DFT results

We ran ωB97M-V//r²SCAN+rVV10 on the reaction Ni* + 2 Hacnac(g) → Ni vacancy holding 2 H + Ni(acnac)2(g) (acnac = 4-iminopent-2-en-2-olate) at a top Ni atom (originally bonded to 5 O) on bare NiO(100) (1.38 nm² cell) (remark: r2SCAN+rVV10 missed its lab check on which materials etch) and found that its overall reaction energy per atom removed is 0.09 eV.
When the reaction SiHCl3* → SiCl3* + H* on Si-terminated C54-TiSi2(111) precovered with 8.8 Si per nm² (1.36 nm² cell) is calculated with rev-vdW-DF2 (remark: this method missed its lab check on clean surfaces' barriers), the activation barrier from the adsorbed reactant is 0.89 eV, the reverse activation barrier from the separately adsorbed products is 1.48 eV and the energy of the transition state relative to the gas-phase reactant is 0.51 eV.
When one H2O molecule in amorphous SiOₓ with x = 1.5 (modelled as Si44O66) is calculated with transition-state theory on rev-vdW-DF2 on r²SCAN+rVV10 geometries (remark: not checked against measurements; the glass is a bond-switching model; uncertain by an order of magnitude or more; a real film may be far more permeable), the log10 of the permeability in mol/(m s Pa) (dilute gas, 200 °C, median over 5 cells) is -20.6, the log10 of the permeability in mol/(m s Pa) (dilute gas, 400 °C, median over 5 cells) is -19.1 and the log10 of the permeability in mol/(m s Pa) (dilute gas, 900 °C, median over 5 cells) is -17.4.
When gaseous BF3 is calculated with PBE0-D3(BJ), the dipole moment is 0.00 D, the HOMO energy is -12.24 eV, the calculated HOMO-LUMO gap is 11.96 eV, the zero-point energy is 32.9 kJ/mol, the standard entropy at 298 K is 255 J/(mol K) and the harmonic wavenumber of the strongest infrared band is 1481 cm-1.
When the N-terminated rock-salt TaN(111) / L12 Al3Sc(111) junction (layers listed bottom to top, 13:4 commensurate supercell, up to 1.6% strain, close-packed directions misaligned by 14° between successive crystals) is calculated with LAK + Landauer transport (remark: the same calculation in r2SCAN missed its lab check on sharp joins of pure metals; an idealized interface; a lower structure may exist), the specific resistance is 4.02 fΩ m², the mean electron reflection probability (incident from the lower TaN) is 88.4 %, the mean electron reflection probability (incident from the upper Al3Sc) is 64.9 % and the Landauer conductance per area is 0.1909 ×10¹⁵ S/m².
We ran RPBE ΔSCF on r²SCAN+rVV10 geometries on an O atom (bonded to C; one of 4 alike) of intact adsorbed Cr(CO)6 on bare (110) face of NiAl (surface coverage 1.08 nm⁻²) (remark: its lab check passed, but had no case like this; at best metastable, as a reacted form is lower; a charge-transfer final state, so the main line may lie higher) and found that its core-level O 1s binding energy (from the Fermi level, calibrated to one measured line) is 533.00 eV.
When the reaction Ru(acac)3* + H* → Ru(acac)2* + Hacac* on Ru/Si-terminated CsCl-type RuSi(110) (Hacac: acetylacetone (enol), acac: acetylacetonate) is calculated with harmonic transition-state theory on optB88-vdW//rev-vdW-DF2 (remark: the same calculation in rev-vdW-DF2 missed its lab check on barriers; the path may rise further; only an estimate, as no saddle converged), the log10 of the forward rate constant in s⁻¹ (200 °C, per site at unit coverages) is 0.3, the log10 of the forward rate constant in s⁻¹ (300 °C, per site at unit coverages) is 2.6, the log10 of the forward rate constant in s⁻¹ (400 °C, per site at unit coverages) is 4.3 and the log10 of the backward rate constant in s⁻¹ (300 °C, per site at unit coverages) is -7.7.
When a Ta atom (bonded to 4 N) of gaseous (tert-butylimido)tris(ethylmethylamido)tantalum (Ta(NtBu)(NEtMe)3) (isolated molecule) is calculated with HSE06 ΔSCF on r²SCAN+rVV10 geometries (remark: its lab check passed, but lacked some of these elements; less sure for a transition metal in a compound), the core-level Ta 4f7/2 binding-energy shift (relative to Ta bonded to 5 Cl in gaseous TaCl5) is -5.02 eV.
When the reaction Ru(cymene)(chd)* → Ru(cyclo[CH2CHCHCHCHCH])(cymene)* + H* on Ru(0001) precovered with 10.1 H per nm² (1.59 nm² cell, chd: 1,3-cyclohexadiene, cymene: p-cymene) is calculated with optB88-vdW//rev-vdW-DF2 (remark: the same calculation in rev-vdW-DF2 missed its lab check on clean surfaces' barriers; the search may have missed a lower arrangement of the layer), the activation barrier from the adsorbed reactant is 0.62 eV and the energy of the transition state less that on the clean surface, both relative to the gas is 0.23 eV.
When the point defect Fe_Ga in indium gallium zinc oxide InGaZnO4 [P2/m, no. 10] (ordered cations, spin moment of 4 μB in the +1 charge state and 5 μB in the 0 charge state) is calculated with HISS (remark: such values missed their lab check), the relaxation energy (charge +1, from the geometry of charge 0) is 0.99 eV, the Huang Rhys factor (charge +1, from the geometry of charge 0) is 20, the effective phonon energy (charge +1, along the +1/0 configuration coordinate) is 44 meV, the relaxation energy (charge 0, from the geometry of charge +1) is 1.31 eV, the Huang Rhys factor (charge 0, from the geometry of charge +1) is 27 and the effective phonon energy (charge 0, along the +1/0 configuration coordinate) is 45 meV.
We ran HSE06 on r²SCAN geometries on a periodically ordered alloy containing 1 Sc_Ga per 2 Ga lattice sites in gallium nitride GaN [P63mc, no. 186] (wurtzite, charge-neutral GaScN2 supercell, space group P3m1, Sc occupying entire (0001) planes, uniaxial tension along [0001], other stress components relaxed) (remark: not checked against measurements; earlier instabilities weren't tested) and found that its ideal tensile strength (estimated at r2SCAN's peak strain) is 27.9 GPa.
When an O atom (bonded to 3 Hf at 1.97 to 2.08 Å; 4.1 Å into the amorphous HfO2 from the electrode's outer plane) in a stack of Ti3AlC(001)/amorphous HfO2/Ti3AlC(001) is calculated with r²SCAN ΔSCF (remark: atoms' shifts narrowly missed their lab check; one small model of the interface; the stack's own moments are left out; the oxide's binding energies are probably too high), the core-level O 1s binding energy (from the Fermi level, calibrated to one measured line) is 531.18 eV.
We ran HSE06 on the point defect Va_O in alpha-Al2O3 [R-3c, no. 167] (charge +1, spin 1/2, about C2 symmetry, nucleus: O with 4 Al at 1.84 to 1.98 Å, 1.84 Å from the atom with the most spin, mean of 2 alike) and found that its isotropic ¹⁷O hyperfine coupling a is -11.1 MHz, its axial ¹⁷O hyperfine coupling b (A∥ = a + 2b) is -2.62 MHz, its quadrupole coupling eQVzz/h of ¹⁷O is 2.26 MHz, its field-gradient asymmetry η is 0.60, its net spin on the atom (in its Voronoi cell) is 0.018 electrons and its net s spin on the atom (in its PAW sphere) is 0.001 electrons.
We ran r²SCAN+rVV10 with HSE06 band edges on the point defect Si_Ge in orthorhombic GeSe (under the most favourable growth conditions for the dopant, Δμ_Si = -0.61 eV and Δμ_Ge = 0 eV relative to the elemental phases) (remark: not checked against measurements) and found that its formation energy with Fermi level at valence band top (charge 0) is 1.08 eV and its formation energy with Fermi level in mid gap is 1.08 eV.
We ran harmonic transition-state theory on rev-vdW-DF2 on the conversion of adsorbed CH2CHC(O)CCHC and adsorbed oxygen into adsorbed CHCHC(O)CCHC and adsorbed OH on Mo(110) (remark: this method missed its lab check on barriers) and found that its log10 of the forward rate constant in s⁻¹ (200 °C, per site at unit coverages) is -0.3, its log10 of the forward rate constant in s⁻¹ (300 °C, per site at unit coverages) is 2.1, its log10 of the forward rate constant in s⁻¹ (400 °C, per site at unit coverages) is 3.8 and its log10 of the backward rate constant in s⁻¹ (300 °C, per site at unit coverages) is 6.9.
We ran r²SCAN+rVV10 on the reaction SiH2(g) → SiH2* (addition to dangling bonds; the Si atom bridges the two sites) at an atom of a step's edge and the lower terrace's nearest (bare Si and bare C) on H-precovered 4H-SiC(000-1) surface with bilayer steps, bare only where the reaction needs open sites (2.62 nm² surface cell) (remark: a structure isn't fully relaxed) and found that its zero-point correction to the reaction energy (from the separated reactants to the product) is 0.21 eV.
When interstitial Ni in rutile SnO2 [P42/mnm] is calculated with HSE06 (remark: a lower state may be missing; less sure for a partly filled d or f shell; the host's gap may be too narrow; this method missed its lab check), the transition level above valence band (+3/+2) is 0.40 eV and the transition level below conduction band (+3/+2) is 2.46 eV.
We ran r²SCAN on r²SCAN+rVV10 geometries on a slab model of the tetragonal Hf0.5Zr0.5O2 (100) surface (P42/nmc, free-standing, 8 cation layers) ((hkl) in the 3.6 × 3.6 × 5.2 Å cell setting, Hf/Zr ordered in alternate planes, in-plane ε_xx = ε_yy = +1.5%, no adsorbates) (remark: not checked against measurements; the film left that phase as it relaxed, and what it became depends on the search) and found that its excess energy per surface area (mean of both faces, relative to the equally strained crystal) is 1.322 J/m², its energy relative to the bulk monoclinic (P21/c) phase without strain is 514.4 meV per cation and its magnitude of the difference between its faces' vacuum levels is 0.00 eV.
When atomic tungsten adsorbed as a layer on Si-terminated tetragonal WSi2(112) (surface cell area 1.24 nm²) is calculated with r²SCAN+rVV10//rev-vdW-DF2 (remark: not checked against measurements; lies above a mixture of thinner and denser layers in rev-vdW-DF2), the mean formation energy per adsorbate (4.8 per nm², against W(s)) is 1.26 eV.
When the reaction O-H* + Hf(NMe2)4 → O-Hf(NMe2)3* + HNMe2 (Hf(NMe2)4 = tetrakis(dimethylamido)hafnium) at a full inhibitor layer of bis(dimethylamino)dimethylsilane (bound by SiMe2(NMe2)2 + H* → SiC4H12N* + C2H7N; 1.4 per nm²) on Cu2O(100) with 5.6×10¹⁴ cm⁻² bridging OH (copper native oxide model) (1.43 nm² supercell) is calculated with rev-vdW-DF2//r²SCAN+rVV10 (remark: not checked against measurements), the reaction energy (from the separated reactants to the adsorbed products) is -1.12 eV and the reaction energy (from the separated reactants to the separated products) is -0.71 eV.
We ran RPBE ΔSCF on r²SCAN+rVV10 geometries on a C atom (bonded to 3 H and N; one of 6 alike) of intact adsorbed HfCp(NMe2)3 on clean Si-Co-Si trilayer-terminated CoSi2(111) (surface coverage 0.91 nm⁻²) (remark: its lab check passed, but had no case like this) and found that its core-level C 1s binding energy (from the Fermi level, calibrated to one measured line) is 285.48 eV.
When an additional aluminum atom in the amorphous Sc2O3 matrix (Fermi level in the centre of the gap) is calculated with HSE06 on r²SCAN geometries (remark: not checked against measurements; a learned potential made the glass), the most stable charge state is 3 e.
We ran r²SCAN-D4//ωB97X-D3(BJ) on dissociative electron attachment to gas-phase SeH producing Se⁻ and H (remark: not checked against measurements) and found that its thermochemical threshold energy at 0 K is 1.20 eV.
We ran ωB97M-V/C-PCM//B3LYP-D4 on the aqueous cleavage of the Si-O bond of SiF2-O in the ring SiF2O(SiH2O)4 (a cluster model of SiO2) by water (helped by H3PO4) (3 extra explicit H2O, [etchant] = 1 M, associative pathway) (remark: this method missed its lab check) and found that its Gibbs energy barrier at 25 °C (largest rise from the reactants or any minimum reached first) is 70.3 kJ/mol and its log10 of the Eyring rate per bond in s⁻¹ (25 °C, 1 mol/L of etchant) is 0.5.
When a Cl atom (bonded to 3 Ir of the surface) of reacted GaCl3 (split into Cl2Ga (on Ir) and Cl (on Ir)) on bare Ir(111) (coverage 0.98 per nm²) is calculated with PBEsol ΔSCF on r²SCAN+rVV10 geometries (remark: its lab check passed, but had no case like this; other products may be lower), the core-level Cl 2p3/2 binding energy (from the Fermi level, calibrated to one measured line) is 198.89 eV.
We ran r²SCAN+rVV10 on one Zr atom on a freestanding ML h-BN membrane with a double-vacancy (DV) defect (at the transition state for crossing the sheet) (remark: an electronic state is unsure) and found that its deformation energy of the sheet is 1.62 eV.
We ran detailed balance with unit sticking on optB88-vdW//rev-vdW-DF2 on CH2NH/TaSi2(10-12) (Si-terminated) (remark: the same calculation in rev-vdW-DF2 missed its lab check on binding energies; the surface itself rearranges) and found that its log10 of the desorption rate constant in s⁻¹ (200 °C) is -3.2, its log10 of the desorption rate constant in s⁻¹ (300 °C) is 0.5 and its log10 of the desorption rate constant in s⁻¹ (400 °C) is 3.0.
We ran PBE0-D3(BJ)/SMD//B3LYP-D4 on the Ge-Ge bond-breaking attack of HF2⁻(aq) on the Ge(GeH3)F2-GeH3 cluster model of germanium (3 extra explicit H2O, [etchant] = 1 M, associative pathway) (remark: this method missed its lab check) and found that its Gibbs energy of the reactant complex relative to the separated reactants (25 °C) is 25.2 kJ/mol, its Gibbs energy of the first intermediate relative to the separated reactants (adduct, 25 °C) is 22.1 kJ/mol, its Gibbs energy of the second intermediate relative to the separated reactants (with the bond broken and a new group on the center, 25 °C) is 120.6 kJ/mol, its Gibbs energy of the third transition state relative to the separated reactants (2 H transfers, 25 °C) is 120.7 kJ/mol and its Gibbs energy of the product complex relative to the separated reactants (25 °C) is 12.0 kJ/mol.
We ran rev-vdW-DF2 on an ordered monolayer of the carboxylic acid C13H26O2 (R-COOH → RCOO* + ½ H2, R = dodecyl) on bare Co(0001) (5.44 molecules per nm², 2 per cell) (remark: not checked against measurements; uncertain by about 0.2 μB) and found that its change in the ferromagnetic slab's spin moment on coating is 0.0 μB per molecule.
When the gas-phase ligand exchange via proton transfer MoF6 + CH3CH(CH3)OH → Mo(CH3CH(CH3)O)F5 + HF is calculated with PBE0-D3(BJ)//ωB97X-D3(BJ) (remark: the same calculation in ωB97M-V missed its lab check on activation energies), the activation enthalpy at 298 K (from separated reactants, singlet path) is 35.9 kJ/mol.
When SiCl4 adsorbed on tetragonal MoSi2(110) with mixed Mo/Si termination is calculated with r²SCAN+rVV10//rev-vdW-DF2 (remark: the same calculation in rev-vdW-DF2 missed its lab check), the adsorption energy (negative if bound) is -1.62 eV and the formation energy (against HCl(g), SiH4(g) and H2(g)) is -4.95 eV.
When butanethiol adsorbed on amorphous SiO2 with 4.1 OH/nm² (surface cell area 1.45 nm², p = 10 Pa) is calculated with transition-state theory on rev-vdW-DF2//r²SCAN+rVV10 (remark: not checked against measurements; one patch of a glass that a learned potential made; the slab has a lower form), the log10 of the equilibrium fractional coverage by the intact molecule, ignoring reactions (250 °C) is -5.6.